amorphous SiO2 with 4.1 OH per nm², tetraisopropoxohafnium adsorbed on a full inhibitor layer of acetic acid (bound by AcOH + OH* → C2H3O2* + H2O; 3.4 per nm²), less one molecule per cell,, 1.45 nm² cell; transition-state theory on HSE06-D3(BJ)//r²SCAN+rVV10 (remark: not checked against measurements; one patch of a glass that a learned potential made; the slab has a lower form; with estimated vibrations); Arrhenius activation energy of molecular desorption at 250 °C: 1.56 eV; base-10 logarithm of the rate constant for desorption of the intact molecule in s⁻¹ at 150 °C: 3.1; base-10 logarithm of the rate constant for desorption of the intact molecule in s⁻¹ at 250 °C: 6.6; base-10 logarithm of the rate constant for desorption of the intact molecule in s⁻¹ at 350 °C: 9.0
β-Si₃N₄(0001) surface with OH and NH densities of 6.0 and 6.0 nm⁻², respectively, (1,3-cyclohexadiene)(p-cymene)ruthenium adsorbed, supercell area of 1.50 nm²; transition-state theory on optB88-vdW//r²SCAN+rVV10 (remark: not checked against measurements; the slab has a lower form); Arrhenius activation energy of molecular desorption at 250 °C: 0.91 eV; base-10 logarithm of the rate constant for desorption of the intact molecule in s⁻¹ at 150 °C: 7.7; base-10 logarithm of the rate constant for desorption of the intact molecule in s⁻¹ at 250 °C: 9.8; base-10 logarithm of the rate constant for desorption of the intact molecule in s⁻¹ at 350 °C: 11.2; base-10 logarithm of the rate constant for desorption of the intact molecule in s⁻¹ at 450 °C: 12.2